First-principles data

With r2SCAN, we obtain for P2 Zr3 (space group Pnma) an average net Bader charge per Zr atom of 1.28 e and an average net Bader charge per P atom of -1.92 e.
With r2SCAN, we obtain for Mn4 Zn5 (space group I4/mmm) an average net Bader charge per Mn atom of 0.28 e and an average net Bader charge per Zn atom of -0.22 e.
With r2SCAN, we obtain for Rb3Mg2CdF9 (space group P-3m1) an average net Bader charge per Rb atom of 0.90 e, an average net Bader charge per Mg atom of 1.80 e, an average net Bader charge per Cd atom of 1.49 e and an average net Bader charge per F atom of -0.86 e.
Calculations on C12H14N2O6P2Zn (space group P-1) with r2SCAN+rVV10 yield an average net Bader charge per N atom of -1.34 e, an average net Bader charge per H atom of 0.17 e, an average net Bader charge per Zn atom of 1.41 e, an average net Bader charge per C atom of 0.06 e, an average net Bader charge per P atom of 3.67 e and an average net Bader charge per O atom of -1.51 e.
Calculations on Ba3 Bi2 Pd4 Sb2 (space group P-3m1) with r2SCAN+rVV10 yield an average net Bader charge per Ba atom of 1.29 e, an average net Bader charge per Pd atom of -0.62 e, an average net Bader charge per Bi atom of -0.03 e and an average net Bader charge per Sb atom of -0.67 e.
Calculations on Bi1 O6 Sn1 Ta1 (space group P-31c) with r2SCAN yield an average net Bader charge per Bi atom of 2.10 e, an average net Bader charge per Sn atom of 2.58 e, an average net Bader charge per Ta atom of 3.02 e and an average net Bader charge per O atom of -1.28 e.
Calculations on Pd1 Y3 Zn3 (space group Imm2) with r2SCAN yield an average net Bader charge per Y atom of 1.55 e, an average net Bader charge per Pd atom of -1.45 e and an average net Bader charge per Zn atom of -1.06 e.
With r2SCAN, we obtain for V5Cr6Al (space group Immm) an average net Bader charge per V atom of 0.44 e, an average net Bader charge per Cr atom of -0.42 e and an average net Bader charge per Al atom of 0.34 e.
Calculations on Rb4 Sc3 Se8 U1 (space group R-3m) with r2SCAN+rVV10 yield an average net Bader charge per Rb atom of 0.78 e, an average net Bader charge per Sc atom of 1.81 e, an average net Bader charge per U atom of 1.87 e and an average net Bader charge per Se atom of -1.30 e.
Calculations on MnRh5Ir2 (space group I4/mmm) with r2SCAN yield an average net Bader charge per Mn atom of 0.89 e, an average net Bader charge per Rh atom of -0.15 e and an average net Bader charge per Ir atom of -0.08 e.
With r2SCAN, we obtain for HfZrPd2Cu2Al2 (space group P-4m2) an average net Bader charge per Hf atom of 1.64 e, an average net Bader charge per Zr atom of 1.59 e, an average net Bader charge per Pd atom of -1.83 e, an average net Bader charge per Cu atom of -0.84 e and an average net Bader charge per Al atom of 1.05 e.
With r2SCAN, we obtain for Hf2CuAl3 (space group P63/mmc) an average net Bader charge per Hf atom of 0.96 e, an average net Bader charge per Cu atom of -1.71 e and an average net Bader charge per Al atom of -0.07 e.
With r2SCAN, we obtain for BaRu2Ga9 (space group P6/mmm) an average net Bader charge per Ba atom of 1.27 e, an average net Bader charge per Ru atom of -0.97 e and an average net Bader charge per Ga atom of 0.07 e.
Calculations on Ta2V3Co (space group R-3m) with r2SCAN yield an average net Bader charge per Ta atom of 0.40 e, an average net Bader charge per V atom of 0.18 e and an average net Bader charge per Co atom of -1.35 e.
With r2SCAN, we obtain for Al1 Ca1 Fe2 (space group Pmma) an average net Bader charge per Ca atom of 1.32 e, an average net Bader charge per Fe atom of -0.62 e and an average net Bader charge per Al atom of -0.08 e.
Calculations on Li3 Mg2 O6 Ru1 (space group C2/m) with r2SCAN yield an average net Bader charge per Li atom of 0.90 e, an average net Bader charge per Mg atom of 1.75 e, an average net Bader charge per Ru atom of 2.06 e and an average net Bader charge per O atom of -1.38 e.
Calculations on Al16 Fe3 La4 (space group P4/mmm) with r2SCAN yield an average net Bader charge per La atom of 1.03 e, an average net Bader charge per Fe atom of -2.31 e and an average net Bader charge per Al atom of 0.17 e.
Calculations on Ba1 F4 (space group P21/m) with r2SCAN yield an average net Bader charge per Ba atom of 1.77 e and an average net Bader charge per F atom of -0.44 e.
Calculations on Ag4 Y1 Zr1 (space group P4/mmm) with r2SCAN yield an average net Bader charge per Y atom of 1.65 e, an average net Bader charge per Zr atom of 1.51 e and an average net Bader charge per Ag atom of -0.79 e.
Calculations on Ra2Cu(PO4)2 (space group C2/m) with r2SCAN+U yield an average net Bader charge per Ra atom of 1.72 e, an average net Bader charge per Cu atom of 1.26 e, an average net Bader charge per P atom of 3.85 e and an average net Bader charge per O atom of -1.55 e.
With r2SCAN+rVV10, we obtain for CaBr2·2H2O (space group C2/m) an average net Bader charge per Ca atom of 1.61 e, an average net Bader charge per O atom of -1.26 e, an average net Bader charge per H atom of 0.61 e and an average net Bader charge per Br atom of -0.76 e.
With r2SCAN, we obtain for La3 Ni2 Pt1 Zn3 (space group P-62m) an average net Bader charge per La atom of 1.30 e, an average net Bader charge per Ni atom of -1.06 e, an average net Bader charge per Pt atom of -1.40 e and an average net Bader charge per Zn atom of -0.12 e.
Calculations on scheelite-type SmAsO4 with r2SCAN yield an average net Bader charge per Sm atom of 2.32 e, an average net Bader charge per As atom of 2.87 e and an average net Bader charge per O atom of -1.30 e.
With r2SCAN+rVV10, we obtain for At6 Cs2 K1 Sc1 (space group Fm-3m) an average net Bader charge per Cs atom of 0.86 e, an average net Bader charge per K atom of 0.78 e, an average net Bader charge per Sc atom of 1.75 e and an average net Bader charge per At atom of -0.71 e.
Calculations on Br4 Ce1 H2 Y1 (space group P-6m2) with r2SCAN+rVV10 yield an average net Bader charge per Ce atom of 1.86 e, an average net Bader charge per Y atom of 2.03 e, an average net Bader charge per H atom of -0.62 e and an average net Bader charge per Br atom of -0.66 e.
Calculations on C7H5N3O2 (space group P-1) with r2SCAN+rVV10 yield an average net Bader charge per C atom of 0.28 e, an average net Bader charge per H atom of 0.21 e, an average net Bader charge per O atom of -1.24 e and an average net Bader charge per N atom of -0.17 e.
With r2SCAN, we obtain for ScRh4B4 (space group P42/nmc) an average net Bader charge per Sc atom of 1.73 e, an average net Bader charge per Rh atom of -0.36 e and an average net Bader charge per B atom of -0.08 e.
Calculations on Cr1 Na1 P2 S7 (space group C2) with r2SCAN yield an average net Bader charge per Na atom of 0.91 e, an average net Bader charge per Cr atom of 1.42 e, an average net Bader charge per P atom of 1.60 e and an average net Bader charge per S atom of -0.79 e.
With r2SCAN, we obtain for Ga1 Nd4 S9 Sb1 (space group Aea2) an average net Bader charge per Nd atom of 1.97 e, an average net Bader charge per Ga atom of 1.34 e, an average net Bader charge per Sb atom of 1.22 e and an average net Bader charge per S atom of -1.16 e.
With r2SCAN, we obtain for Pd9 Pt2 Zn1 (space group P4/mmm) an average net Bader charge per Pd atom of -0.01 e, an average net Bader charge per Pt atom of -0.23 e and an average net Bader charge per Zn atom of 0.58 e.
Calculations on CH3CsN2O (space group P212121) with r2SCAN+rVV10 yield an average net Bader charge per Cs atom of 0.88 e, an average net Bader charge per C atom of 1.85 e, an average net Bader charge per O atom of -1.33 e, an average net Bader charge per N atom of -1.34 e and an average net Bader charge per H atom of 0.42 e.
With r2SCAN+rVV10, we obtain for La4PNSe2 (space group P2/m) an average net Bader charge per La atom of 1.62 e, an average net Bader charge per P atom of -1.84 e, an average net Bader charge per N atom of -1.87 e and an average net Bader charge per Se atom of -1.39 e.